Simulation summary

RPBE//rev-vdW-DF2 gives SiCl2I2(a) → SiClI2(a) + Cl(a) on the Si-terminated (10-12) face of TaSi2 an energy of the transition state relative to the gas-phase reactant of 0.91 eV. transition-state theory on r2SCAN+rVV10 (no better than guessing on published processes) gives the initial uptake of (2,4-dimethylpentadienyl)(ethylcyclopentadienyl)ruthenium after the inhibitor acetic acid (100 Pa; a full layer wherever it stays) on bare TiN(100) versus amorphous SiO2 with 4.1 OH per nm² (precursor at 10 Pa) (remark: this method missed its lab check on sticking probabilities; first steps on ideal surfaces, not a film's selectivity; one patch of a glass that a learned potential made; the slab has a lower form; this approach missed its lab check on selectivity; uptake on SiO2 is rough; uptake on TiN(100) may be too low) a log10 of the uptake rate on TiN(100) over that on SiO2 (150 °C) of -48.1 and a log10 of the uptake rate on TiN(100) over that on SiO2 (250 °C) of -38.9. RPBE ΔSCF on r2SCAN+rVV10 geometries predicts that an O atom (bonded to C, and to 2 W of the surface) of intact adsorbed EtCOOH on bare W(110) (coverage 0.88 per nm²) (remark: not checked against measurements) has a core-level O 1s binding-energy shift (relative to O bonded to C in gaseous EtCOOH, after adding the adsorbate-free surface's work function) of -1.67 eV. ωB97M-V//ωB97X-D3(BJ) gives the gas-phase ion-pair formation e⁻ + SiF3(NMe2) → SiF2(NMe2)⁺ + F⁻ + e⁻ (remark: not checked against measurements) a thermochemical threshold energy at 0 K of 10.67 eV. PBEsol gives polar orthorhombic (Pca21) Hf0.5Zr0.5O2 with La on 6.25% of the cation sites and compensating vacancies on 1.56% of the O sites ((111) film at +2% biaxial strain, one quasi-random Hf15Zr15La2O63 cell, uniform polarization reversal with the polar and spacer layers swapping roles) (remark: the same calculation in r2SCAN+rVV10 missed its lab check; real films switch at far lower fields) an intrinsic coercive field from the path's steepest slope (forward) of 6.9 MV/cm and an intrinsic coercive field from the path's steepest slope (backward) of 4.4 MV/cm. r2SCAN gives an extra Al atom in amorphous Y2O3 (charge +3, mean over cells) (remark: a learned potential made the glass) a Bader charge of Al (at the start of migration) of 2.56 e, a net spin moment (at the start of migration) of 0 μB, a distance from Al to its nearest atom (at the start of migration) of 1.79 Å and a strain energy of the glass (at the start of migration) of 5.73 eV. RPBE ΔSCF on r2SCAN+rVV10 geometries predicts that a surface Ti atom (bonded to 5 N, and to O of the adsorbate; level with the adsorbate-free surface's top heavy atom; one of 2 alike) beside reacted tBuCOOH (split into C5H9O2 (on Ti) and H (on Ti)) on bare TiN(100) (coverage 0.86 per nm²) (remark: its lab check passed, but had no case like this; its calibration, in a metal, may not carry over; other products may be lower) has a core-level Ti 2p3/2 binding energy (from the Fermi level, calibrated to one measured line) of 455.10 eV. r2SCAN-D4//ωB97X-D3(BJ) gives the gas-phase dissociative electron attachment e⁻ + SnH3(tBu) → SnH2(tBu)⁻ + H (remark: not checked against measurements) a thermochemical threshold energy at 0 K of 1.27 eV.